DFT results

Formula & Case & Functional & Remark & Result \\
\hline
gallium zinc oxide (amorphous, 1 Ga per 1 Zn) & Ga atom (neighbours O at 1.83, 1.85, 1.86 and 1.98 Å; nearest metal Zn at 3.01 Å; 3.7 Å from the defect) at interstitial H (charge +1; as a hydroxyl; nearest metals Ga at 2.4 Å, Zn at 2.4 Å, Ga at 3.0 Å, Zn at 3.1 Å and Zn at 3.5 Å) & HSE06 ΔSCF on r²SCAN geometries & not checked against measurements; a learned potential made the glass; without the cell's charged background, about 0.2 eV higher per unit of positive charge & core-level Ga 2p binding-energy shift (relative to its element's mean in the defect-free film) 0.29 eV \\
gallium zinc oxide (amorphous, 1 Ga per 2 Zn) & Ga atom (neighbours O at 1.83, 1.84 and 1.87 Å; H at 1.62 Å; nearest metal Zn at 2.78 Å; 1.62 Å from the defect) at an O vacancy with one H 2.1 Å away (charge +1; as H on metal; the missing O was bonded to 3 Ga; the metals nearest to the vacant site are Ga at 1.9 Å, Ga at 2.2 Å, Ga at 2.4 Å, Zn at 2.6 Å and Zn at 2.7 Å) & LAK ΔSCF on r²SCAN geometries & not checked against measurements; a learned potential made the glass; without the cell's charged background, about 0.2 eV higher per unit of positive charge & core-level Ga 2p binding-energy shift (relative to its element's mean in the defect-free film) 0.18 eV \\
amorphous In-Ga oxide (In:Ga = 2:1) & Ga atom (neighbours O at 1.82, 1.86, 1.86 and 1.90 Å; nearest metal Ga at 2.90 Å; 3.57 Å from the defect) at interstitial H (charge +1; as a hydroxyl; nearest metals In at 2.5 Å, Ga at 2.6 Å, In at 2.6 Å, Ga at 2.8 Å and In at 2.8 Å) & r²SCAN ΔSCF & not checked against measurements; a learned potential made the glass; without the cell's charged background, about 0.2 eV higher per unit of positive charge & core-level Ga 2p binding-energy shift (relative to its element's mean in the defect-free film) 0.20 eV \\
gallium zinc oxide (amorphous, 5 Ga per 1 Zn) & Ga atom (neighbours O at 1.87, 1.94, 1.95 and 1.97 Å; H at 1.74 Å; nearest metal Ga at 2.94 Å; 1.74 Å from the defect) at an O vacancy holding one H (charge +1; as H on metal; the missing O was bonded to 3 Ga; nearest metals Ga at 1.8 Å, Ga at 1.8 Å, Ga at 2.0 Å, Zn at 2.9 Å and Ga at 3.0 Å) & HSE06 ΔSCF on r²SCAN geometries & not checked against measurements; a learned potential made the glass; without the cell's charged background, about 0.2 eV higher per unit of positive charge & core-level Ga 2p binding-energy shift (relative to its element's mean in the defect-free film) 0.09 eV \\
amorphous Ga-Zn oxide (Ga:Zn = 1:5) & Ga atom (neighbours O at 1.81, 1.86, 1.91, 2.07 and 2.15 Å; nearest metal Ga at 2.79 Å; 2.67 Å from the defect) at interstitial H (charge +1; as a hydroxyl; nearest metals Zn at 2.5 Å, Zn at 2.5 Å, Ga at 2.7 Å, Zn at 2.9 Å and Zn at 3.3 Å) & LAK ΔSCF on r²SCAN geometries & not checked against measurements; a learned potential made the glass; without the cell's charged background, about 0.2 eV higher per unit of positive charge & core-level Ga 2p binding-energy shift (relative to its element's mean in the defect-free film) 0.63 eV \\
gallium zinc oxide (amorphous, 2 Ga per 1 Zn) & Ga atom (with a share of the trapped electrons; neighbours O at 1.81, 1.96 and 1.99 Å; nearest metal Ga at 2.59 Å; 1.46 Å from the defect) at an O vacancy with one H 2.8 Å away (charge -1; as H on metal; the missing O was bonded to 2 Ga and 1 Zn; the metals nearest to the vacant site are Ga at 1.5 Å, Ga at 1.5 Å, Zn at 2.6 Å, Ga at 3.5 Å and Zn at 3.5 Å) & HSE06 ΔSCF on r²SCAN geometries & not checked against measurements; a learned potential made the glass; metals trap two of the electrons; without the cell's charged background, about 0.2 eV higher per unit of positive charge & core-level Ga 2p binding-energy shift (relative to its element's mean in the defect-free film) -0.58 eV \\
amorphous Ga2O3 & Ga atom (neighbours O at 1.83, 1.84, 1.88 and 1.91 Å; nearest metal Ga at 3.06 Å; 2.39 Å from the defect) at interstitial H (charge +1; as a hydroxyl; nearest metals Ga at 2.3 Å, Ga at 2.4 Å, Ga at 2.7 Å, Ga at 2.7 Å and Ga at 3.0 Å) & HSE06 ΔSCF on r²SCAN geometries & not checked against measurements; a learned potential made the glass; without the cell's charged background, about 0.2 eV higher per unit of positive charge & core-level Ga 2p binding-energy shift (relative to its element's mean in the defect-free film) 0.58 eV \\
amorphous In-Ga-Zn oxide (In:Ga:Zn = 10:1:1) & Ga atom (with a share of the trapped electrons; neighbours O at 1.89, 1.94, 1.98 and 2.06 Å; nearest metal In at 2.71 Å; 2.72 Å from the defect) at an O vacancy holding one H (charge -1; as H on metal; the missing O was bonded to 4 In; nearest metals In at 2.0 Å, In at 2.5 Å, In at 2.5 Å, Ga at 2.7 Å and In at 3.2 Å) & r²SCAN ΔSCF & not checked against measurements; a learned potential made the glass; it may ionize in a larger cell; metals trap two of the electrons, and in HSE06 such forms are almost never as stable as charge +1; includes a lasting rearrangement of the glass; without the cell's charged background, about 0.2 eV higher per unit of positive charge & core-level Ga 2p binding-energy shift (relative to its element's mean in the defect-free film) -0.38 eV \\
AlN & Ga–Ga complex ($\mathrm{Ga_{Al}}$–$\mathrm{Ga_{Al}}$), charge 0, atom: Ga with 4 N at 1.94 to 1.95 Å, part of the defect & HSE06 ΔSCF on r²SCAN geometries & such values missed their lab check, which had only other elements & core-level Ga 2p binding-energy shift (relative to Ga on Al's site at charge 0) -0.03 eV \\